| crystal | symmetry | system | theory | remark | result |
|---|---|---|---|---|---|
| NH3* + F* -> NH2* + HF* on Co/Si-terminated CoSi2 (110) | - | - | harmonic transition-state theory on r2SCAN+rVV10//rev-vdW-DF2 | the same calculation in rev-vdW-DF2 missed its lab check on barriers | log10 of the forward rate constant in s⁻¹ (200 °C, per site at unit coverages) -2.3; log10 of the forward rate constant in s⁻¹ (300 °C, per site at unit coverages) 0.4; log10 of the forward rate constant in s⁻¹ (400 °C, per site at unit coverages) 2.2; log10 of the backward rate constant in s⁻¹ (300 °C, per site at unit coverages) 7.7 |
| a-InGaZnO4 (6.9 OH/nm²) | - | band of the Ga-O stretch of OH bonded to Ga (the lower in wavenumber of 2 such; one mode per cell) at the reacting site before the step O-H* + O-AlMe2* → (O)2AlMe* + CH4 (earlier: AlMe3 monomer binds at O-H and loses Me as CH4), 1.2 nm² cell | r2SCAN+rVV10 | one small patch, and a learned potential made the glass | mean length of the stretching bonds 1.825 Å |
| bare rutile TiO2(110) | - | ordered monolayer of the carboxylic acid C3H6O2 (R-COOH → RCOO* + H*, R = ethyl, H* on a surface anion), 2.61 molecules per nm², 1 per cell | rev-vdW-DF2 | not checked against measurements; sensitive to the slab's thickness | reaction energy per molecule (from the uncoated surface and the gas, negative if favourable) -1.83 eV; reaction energy per area (from the uncoated surface and the gas, negative if favourable) -4.8 eV/nm² |
| α-Al2O3 | R-3c | W on Al's site, net spin 2 μB at charge +1 and 3 μB at charge 0 | DFT (r2SCAN) | a lower state was found | mass-weighted displacement ΔQ between the charge states (+1/0) 0.90 amu^½ Å; largest displacement of an atom between the charge states (+1/0) 0.07 Å |
| CO/α-quartz SiO2(10-10) with 7.6 vicinal Si–OH groups per nm² | - | coverage 0.76 per nm², intact | r2SCAN+rVV10 | - | net Bader charge on the adsorbate 0.02 e; vacuum level shift on adsorption -0.21 eV |
| TiSi2 | Fddd | Ir migration by the vacancy mechanism, starting from Ir on Si's site and a vacancy of Si, whose lowest pair has Ir moved to Ti's site, axes a < b < c | RPBE on r2SCAN geometries | not checked against measurements; the host rearranges differently round the pair and the lone vacancy | solute-vacancy binding energy (positive if they attract) 1.14 eV |
| rhombohedral LaAlO3 | R-3c | Mg on Al's site next to a vacancy of O, charge -1, atom: Al with 5 O at 1.91 Å, 1.9 Å from the defect | PBEsol ΔSCF on r2SCAN geometries | such values missed their lab check, which had only other elements | core-level Al 2p binding-energy shift (relative to the perfect crystal) -0.55 eV |
| fluorosilicate glass (SiOF) with 7% F (modelled as Si36F8O68) | - | reaction Si-O + HBr → Si-Br + H-O of one molecule with one Si-O bond, at one 1.62 Å bond picked as typical, with the attacked Si bonded to 4 O, and the leaving O to 2 Si at an angle of 142° to the bond | r2SCAN+rVV10 | barely checked against measurements; the glass is a bond-switching model; probably about 0.2 eV too low, to judge by coupled cluster on molecules; the highest of 2 saddles | transition-state energy (relative to the free gas and the empty glass) 1.75 eV; activation barrier (from the molecule's lowest state beside the bond) 2.20 eV |
| amorphous Si2N2O with 1.7 × 10¹⁴ NH2/cm², 3.4 × 10¹⁴ OH/cm² and 3.4 × 10¹⁴ NH/cm² | - | etch step (*N)(*O)2SiF + HF(g) + H2O(g) → (*N)(*O)SiF2 + *OH + H2O(g) (HF breaking the Si-O back bond, with H2O as the proton's relay), at the Si that starts bonded to F at 1.59, O at 1.62, O at 1.62 and N at 1.70 Å, whose 1.62 Å bond breaks, 1.18 nm² cell | transition-state theory on rev-vdW-DF2//r2SCAN+rVV10 | r2SCAN+rVV10 missed its lab check on barriers; a higher saddle may lie on the way; a lower path may exist; its edge-sharing tetrahedra may be unusually reactive; one patch of a glass that a learned potential made; one site of one small amorphous model; the surface is metastable, as it has a lower form | log10 of the rate constant of crossing the barrier in s⁻¹ (from the adsorbed state, 25 °C) -22.4; log10 of the rate constant of crossing the barrier in s⁻¹ (from the adsorbed state, 250 °C) -7.8; log10 of the rate constant of crossing the barrier in s⁻¹ (from the adsorbed state, 600 °C) -0.1 |
| reaction Pt(CH2CHCH2)2* → Pt(CH2CHCH2)(CH2CHCH)* + H* on Si-terminated PtSi(011) (axes b < a < c) precovered with 3.8 N(CH3)2 per nm² | - | 1.58 nm² cell | RPBE//rev-vdW-DF2 | - | energy of the transition state relative to the gas-phase reactant 2.78 eV |
| ZrHfO4 | #7 | Hf-site Cr (Cr(Hf)), net spin 1 μB at charge +1 and 2 μB at charge 0 | HISS | this method missed its lab check | transition level above valence band (+1/0) 1.15 eV; transition level below conduction band (+1/0) 5.34 eV |
| GaAs (F-43m) with Mn on 3.12% of the Ga sites (6.9×10²⁰ cm⁻³) | - | periodic array of neutral dopants, at the undoped r2SCAN lattice, site symmetry -43m, no spin-orbit coupling | TASK on r2SCAN geometries | the same calculation in HSE06 missed its lab check | optical effective mass of the holes 0.437 m_e; unscreened plasma energy 1.47 eV |
| the reaction Ir(cod)(Cp)* → Ir(cyclo[CCH2CH2CHCHCH2CH2CH])(Cp)* + H* on Ir(111) precovered with 5.6 NH per nm² | - | 1.61 nm² cell, cod: 1,5-cyclooctadiene | RPBE//rev-vdW-DF2 | the layer has a lower arrangement that the search missed; the layer rearranges into a higher form than its reference, and a lower one may exist; the search may have missed a lower arrangement of the layer | energy of the transition state relative to the gas-phase reactant 2.34 eV |
| gas-phase protolysis Ni(CH2CHCH2)Cp + PH3 → Ni(CH2CHCH2)(PH2) + CpH | - | - | ωB97M-V//ωB97X-D3(BJ) | - | Eckart tunneling factor at the highest transition state (100 °C) 1; Eckart tunneling factor at the highest transition state (200 °C) 1; Eckart tunneling factor at the highest transition state (300 °C) 1; Eckart tunneling factor at the highest transition state (400 °C) 1 |
| vacancy-compensated Sc-doped Pca2₁ ZrO2, Sc on 12.5% of cation sites and vacancies on 3.12% of O sites | - | (111) film at 0% biaxial strain, one quasi-random Zr28Sc4O62 cell | r2SCAN+rVV10 | the polar phase is strongly distorted | mean Bader charge of Sc 2.12 e; mean Bader charge of Zr 2.68 e; mean Bader charge of O -1.35 e |
| baddeleyite (ZrO2) | - | C–Y complex (C(O)–Y(Zr)), charge +2, spin 1/2, on the O site with 3 Zr at a mean 2.09 Å, about C1 symmetry, nucleus: O with 1 C at 1.40 Å and 3 Zr at 2.24 to 2.57 Å, 1.4 Å from the atom with the most spin | r2SCAN on HSE06 geometries | in a test radical the isotropic part was over 25% off the all-electron value | isotropic ¹⁷O hyperfine coupling a -17.3 MHz; axial ¹⁷O hyperfine coupling b (A∥ = a + 2b) -12.9 MHz |
| amorphous In-Zn oxide (In:Zn = 1:5) | - | Zn atom (bonded to 4 O at 1.92 to 2.00 Å) (the lower in coupling of 2 such), defect-free, quenched sample 5 | LAK on r2SCAN geometries | such values missed their lab check; a learned potential made the glass | quadrupole coupling C_Q of ⁶⁷Zn -15.8 MHz |
| bare β-Si3N4(0001) | - | etch step PF3(g) → F (on 1 Si) + PF2 (on 1 N and 1 Si) (PF3 breaking its P-F bond), 1.50 nm² cell | rev-vdW-DF2//r2SCAN+rVV10 | not checked against measurements; the adsorbed state is a chemically bound adduct; the path starts from an adduct; the surface is metastable, as it has a lower form | adsorption energy before reaction (negative if bound) -1.47 eV |
| monoclinic (P21/c) Hf0.25Zr0.75O2 with Sc on 12.5% of the cation sites and compensating vacancies on 3.12% of the O sites | - | stress-free, one quasi-random Zr21Hf7Sc4O62 cell | DFT-LDA | not checked against measurements | mean optical permittivity 5.10 |
| single CuInP2S6-type layer of CuLaP2Se6 | - | relaxed from a polar start, dipole pointing up | DFT-LDA | the same calculation in r2SCAN+rVV10 missed its lab check; another form is lower than the polar one | height of the mobile cation above the layer's middle 1.212 Å |
| surface reaction HCOOH_ads → HCOO_ads + H_ads on Mo(110) with 5.3 × 10¹⁴ cm⁻² of preadsorbed I | - | 1.12 nm² cell | harmonic transition-state theory on RPBE//rev-vdW-DF2 | the layer rearranges into a higher form than its reference, and a lower one may exist; the reactant is unbound in this method, so this means little | log10 of the forward rate constant in s⁻¹ (200 °C) 13.0; log10 of the forward rate constant in s⁻¹ (300 °C) 13.1; log10 of the forward rate constant in s⁻¹ (400 °C) 13.1 |
| gas-phase reaction Ga(Me-amd) → Ga + Me-amd | - | Me-amd: N,N'-dimethylacetamidinato | a collision-limit estimate on CCSD(T)//PBE0-D3(BJ) | not checked against measurements; the program warned about an electronic state | log10 of an upper bound on the high-pressure rate constant in s⁻¹ (200 °C) -22.6; log10 of an upper bound on the high-pressure rate constant in s⁻¹ (300 °C) -15.7; log10 of an upper bound on the high-pressure rate constant in s⁻¹ (400 °C) -10.9 |
| amorphous Ga2O3 (a-Ga2O3) | - | H on metal at an O vacancy holding one H (charge +1) | LAK on r2SCAN geometries | such values missed their lab check, which had only other elements; a learned potential made the glass; some sites include a lasting rearrangement of the glass | size of the quadrupole coupling C_Q of ²H (mean over 24 sites) 0.077 MHz; size of the quadrupole coupling C_Q of ²H (lowest of 24 sites) 0.053 MHz; size of the quadrupole coupling C_Q of ²H (highest of 24 sites) 0.098 MHz; scatter (1σ) of the size of the quadrupole coupling C_Q of ²H (over 24 sites) 0.011 MHz; size of the quadrupole coupling C_Q of ²H (mean over the 8 sites where it's bonded to 1 Ga) 0.082 MHz; size of the quadrupole coupling C_Q of ²H (mean over the 15 sites where it's bonded to 2 Ga) 0.075 MHz |
| surface reaction Si3H8_ad → SiH3SiHSiH3_ad + H_ad on Si-terminated TaSi2(10-12) in the presence of 7.9 coadsorbed Br per nm² | - | 1.53 nm² cell | RPBE//rev-vdW-DF2 | the layer has a lower arrangement that the search missed; the surface itself rearranges; the layer rearranges into a higher form than its reference, and a lower one may exist; may include a further rebuilding of the surface; only an estimate, as no saddle converged | energy of the transition state relative to the gas-phase reactant 2.99 eV |
| bare (0001)-oriented cobalt surface | - | ordered monolayer of the thiol C6H5F9S (R-SH → RS* + ½ H2, R = 1H,1H,2H,2H-perfluorohexyl), 3.17 molecules per nm², 1 per cell | optB88-vdW on rev-vdW-DF2 geometries | this kind of calculation missed its lab check; such changes were mostly too negative; noisy by about 0.05 eV | change in work function on coating -0.66 eV |
| oxygen interstitial near the heterointerface of an amorphous SiO2 film on amorphous InGaZnO4 | - | 4.7 Å into the amorphous InGaZnO4 from interface 1, bonded to 1 Ga + 1 In + 1 O at charge +2, bonded to 2 Ga + 2 In at charge -2 | hybrid DFT (HSE06) | one site in one model; a metastable level; the glass itself may hold the carrier; the defect moves or rebonds away from this site; its depth differs with its charge; this method missed its lab check; includes rebonding | vertical level above valence band of amorphous InGaZnO4 (charge +1 to 0) 2.97 eV; relaxation energy after the vertical transition (charge +1 to 0) 2.11 eV; mass-weighted displacement ΔQ between the charge states (+1/0) 18.4 amu^½ Å |
| Al4Sb3As | #215 | Al-site Cr (Cr(Al)), an ordered alloy | r2SCAN+rVV10 with HSE06 band edges | this method missed its lab check on levels | zero phonon line (hole capture at charge -1) 0.96 eV; relaxation energy (hole capture at charge -1) 0.09 eV; emission width at 300 K (hole capture at charge -1) 0.16 eV |
| zinc blende GaSb | - | Mn interstitial defect (Mn(i)) | r2SCAN+rVV10 with HSE06 band edges | an unsure finite-size correction; a lower state may be missing; spin-orbit coupling matters here, and is left out; less sure for a partly filled d or f shell | transition level above valence band (+2/+1) 0.45 eV; transition level below conduction band (+2/+1) 0.43 eV |
| amorphous In-Ga-Zn-O (In:Ga:Zn = 1:3:2) | - | Ga atom (bonded to 4 O at 1.82 to 1.90 Å), defect-free, quenched sample 6 | LAK on r2SCAN geometries | such values missed their lab check; a learned potential made the glass | quadrupole coupling C_Q of ⁷¹Ga 15.3 MHz |
| Ga vacancy near the pseudomorphic Al0.5Ga0.5N/GaN(0001) interface | - | 1.6 Å into the GaN from interface 2, the N face, (000-1), of GaN against Al0.5Ga0.5N, at a site bonded to 4 N | hybrid DFT (HSE06) | one site in one model; this method missed its lab check | isotropic N-14 hyperfine coupling of the atom with the most spin (charge state 0) 12.5 MHz |
| amorphous ternary oxide containing gallium and zinc in a mole ratio of 1 to 2 | - | O atom (bonded to 1 Ga and 3 Zn; 3.86 Å from the defect) at an O vacancy (charge +2; the missing O was bonded to 4 Zn; nearest metals Zn at 2.2 Å, Zn at 2.6 Å, Zn at 2.8 Å, Ga at 3.1 Å and Zn at 3.3 Å) | DFT (r2SCAN) | not checked against measurements; a learned potential made the glass; includes a lasting rearrangement of the glass; without the cell's charged background, about 0.2 eV higher per unit of positive charge; with the core hole its sign may differ | initial-state O 1s binding-energy shift (relative to its element's mean in the defect-free film) 1.28 eV; initial-state O 1s binding-energy shift (relative to the same atom without the defect) 0.23 eV |
| monoclinic ZrO2, space group P21/c, anion-doped with carbon (3.12% of anion sites) and containing 3.12% compensating oxygen vacancies | - | stress-free, Zr32C2O60 cell | r2SCAN+rVV10 | not checked against measurements | Hill bulk modulus 207 GPa; Hill shear modulus 90 GPa |